DFT results

formula & symmetry & theory & remark & formation energy from the elements [eV atom⁻¹] \\
\hline
Cd$_{3}$Sn$_{5}$O$_{8}$ & P4mm, tetragonal & PBE+D3 & doubtful: it includes the strain energy of another functional's geometry & -1.1 \\